{"formula": "V8CrMo", "sg": "C2/m", "case": "on the lattice of TaV8Mo", "xc": "DFT-r2SCAN", "N(E) within ~0.2 eV of E_F [states/eV per atom]": 1.455}
{"formula": "Ti4FeAu3", "sg": "P4/mmm", "case": "-1.5% equibiaxial strain in (110)", "xc": "TM", "N(E) within ~0.2 eV of E_F [states/eV per atom]": 1.126}
{"formula": "Fe3Ni2", "sg": "P4/mmm", "case": "+1.6% uniaxial strain along [100]", "xc": "DFT-PBEsol", "N(E) within ~0.2 eV of E_F [states/eV per atom]": 0.717, "spin polarization P close to the Fermi level [%]": -16.61, "largest single-site spin moment (m_max) [μB]": 2.556, "strain-induced change in total energy [meV atom⁻¹]": 2.849, "uniaxial normal stress (compression negative) [GPa]": 4.500, "experiment": "unstrained Fe0.6Ni0.4 (alloy, Fm-3m): ordered moment = 2.44 μB (polycrystal, for Fe, 298 K, disordered, neutron scattering)"}
{"formula": "B20 PtAl", "xc": "BEEF-vdW", "N(E) within ~0.2 eV of E_F [states/eV per atom]": 0.244}
{"formula": "perovskite SrFeO3", "case": "+1% equibiaxial strain in (001)", "xc": "HLE17", "N(E) within ~0.2 eV of E_F [states/eV per atom]": 0.218, "spin polarization P close to the Fermi level [%]": 2.48, "largest single-site spin moment (m_max) [μB]": 3.442, "experiment": "unstrained SrFeO3 (cubic perovskite, Pm-3m): ordered moment = 2.7 μB (for Fe, 77 K, stoichiometric, helical order)"}
{"formula": "TaNbPt", "sg": "Fmmm", "case": "keeping the TaNbNi lattice", "xc": "DFT-PBEsol", "N(E) within ~0.2 eV of E_F [states/eV per atom]": 0.800}
{"formula": "RuO2", "sg": "P42/mnm", "xc": "DFT (LDA)", "N(E) within ~0.2 eV of E_F [states/eV per atom]": 0.614}
{"formula": "Ti4O5", "sg": "I4/m", "case": "+1% equibiaxial strain in (001)", "xc": "DFT-PBEsol", "N(E) within ~0.2 eV of E_F [states/eV per atom]": 0.459, "strain-induced change in total energy [meV atom⁻¹]": 2.941, "average in-plane stress (tensile positive) [GPa]": 4.655}